A Cu vacancy in InCuSiS4 in #82 was studied in r2SCAN with HSE06 band edges (remark: further charges may be stable), where its no. of unpaired e⁻ (charge 0) equals 1 and its no. of unpaired e⁻ (charge -1) equals 0.00.

Li in an interstitial position in SbP5O14 in #62 was studied in r2SCAN with HSE06 band edges (remark: further charges may be stable), where its no. of unpaired e⁻ (charge +1) equals 0.00 and its no. of unpaired e⁻ (charge 0) equals 1.

Li on Cd's site in MgCd4S5 in I-4 was studied in r2SCAN+rVV10 with HSE06 band edges, where its no. of unpaired e⁻ (charge +1) equals 0.00, its no. of unpaired e⁻ (charge 0) equals 1 and its no. of unpaired e⁻ (charge -1) equals 0.00.

Within r2SCAN with HSE06 band edges, a F vacancy in IrYF6 in #148 is found to have a no. of unpaired e⁻ (charge +1) of 2, a no. of unpaired e⁻ (charge 0) of 1 and a no. of unpaired e⁻ (charge -1) of 0.00.

A Hf dopant on an Y site in xenotime yttrium(III) phosphate in #141 was studied in r2SCAN with HSE06 band edges, where its no. of unpaired e⁻ (charge +1) equals 0.00, its no. of unpaired e⁻ (charge 0) equals 1 and its no. of unpaired e⁻ (charge -1) equals 2.

Within r2SCAN with HSE06 band edges, a N vacancy in WYN3 in #15 (site 8f at 0.13 0.24 0.15) (remark: further charges may be stable) is found to have a no. of unpaired e⁻ (charge +2) of 1, a no. of unpaired e⁻ (charge +1) of 0.00 and a no. of unpaired e⁻ (charge 0) of 1.

An O vacancy in cristobalite-type germanium(IV) oxide in #92 was studied in r2SCAN with HSE06 band edges, where its no. of unpaired e⁻ (charge +2) equals 0.00, its no. of unpaired e⁻ (charge 0) equals 0.00 and its no. of unpaired e⁻ (charge -1) equals 1.

Within r2SCAN with HSE06 band edges, a vanadium dopant on a Sn site in CaSnO3 (calcium metastannate) in #62 is found to have a no. of unpaired e⁻ (charge +1) of 0.00, a no. of unpaired e⁻ (charge 0) of 1 and a no. of unpaired e⁻ (charge -1) of 2.

Within r2SCAN with HSE06 band edges, a Se vacancy in PdCuBiSe3 in #19 (site 4a at 0.23 0.13 0.91) (remark: further charges may be stable) is found to have a no. of unpaired e⁻ (charge +1) of 1 and a no. of unpaired e⁻ (charge 0) of 0.00.

Within r2SCAN with HSE06 band edges, Ga vacancy in GaAl3N4 in P-43m is found to have a no. of unpaired e⁻ (charge -2) of 1 and a no. of unpaired e⁻ (charge -3) of 0.00.

Within r2SCAN+rVV10 with HSE06 band edges, a Li dopant on a Mg site in ordered Mg0.5Cd0.5Te in #31 (remark: further charges may be stable) is found to have a no. of unpaired e⁻ (charge 0) of 1 and a no. of unpaired e⁻ (charge -1) of 0.00.

A F interstitial in YF3 (yttrium(III) fluoride) in #165 was studied in r2SCAN with HSE06 band edges, where its no. of unpaired e⁻ (charge +1) equals 0.00, its no. of unpaired e⁻ (charge 0) equals 1 and its no. of unpaired e⁻ (charge -1) equals 0.00.

A Sc vacancy in CaFe2O4-type strontium scandate (site 4c at 0.07 0.25 0.39) was studied in r2SCAN with HSE06 band edges (remark: further charges may be stable), where its no. of unpaired e⁻ (charge +1) equals 0.00, its no. of unpaired e⁻ (charge -2) equals 1 and its no. of unpaired e⁻ (charge -3) equals 0.00.

Within r2SCAN with HSE06 band edges, an Al interstitial in sodalite-type C4A3 is found to have a no. of unpaired e⁻ (charge +3) of 0.00, a no. of unpaired e⁻ (charge +2) of 1 and a no. of unpaired e⁻ (charge +1) of 0.00.

Within r2SCAN with HSE06 band edges, a Be vacancy in BeMgS2 in #122 (remark: further charges may be stable) is found to have a no. of unpaired e⁻ (charge +2) of 0.00, a no. of unpaired e⁻ (charge 0) of 0.00, a no. of unpaired e⁻ (charge -1) of 1 and a no. of unpaired e⁻ (charge -2) of 0.00.

Within r2SCAN with HSE06 band edges, H in an interstitial position in WCaSr2O6 in #14 (remark: further charges may be stable) is found to have a no. of unpaired e⁻ (charge +1) of 0.00 and a no. of unpaired e⁻ (charge 0) of 1.